DFT results

amorphous Si3N4 with 4.3 NH2 and 4.3 NH per nm², tricarbonyl(cycloheptatriene)molybdenum adsorbed on a full inhibitor layer of acetylacetone (enol) (bound by Hacac + NH2* → C5H7O2* + NH3; 3.4 per nm²), less one molecule per cell,, 1.16 nm² cell by r2SCAN+rVV10 (remark: not checked against measurements; one patch of a glass that a learned potential made; the slab has a lower form) -> molecular adsorption energy (negative if bound) -0.80 eV
the aqueous cleavage of the Si-N bond of Si(NH2)3-NHCH3 (a cluster model of SiCN) by acid hydrolysis with H3O⁺, 3 further explicit waters, etchant at 1 mol/L, associative path by ωB97M-V/C-PCM//B3LYP-D4 (remark: this method missed its lab check; probably overstates the barrier, as another protonated group would leave first; ωB97M-V's Si-N barriers are far below those from measured etch rates) -> Gibbs energy barrier at 25 °C (largest rise from the reactants or any minimum reached first) 38.8 kJ/mol, log10 of the Eyring rate per bond in s⁻¹ (25 °C, 1 mol/L of etchant) 6.0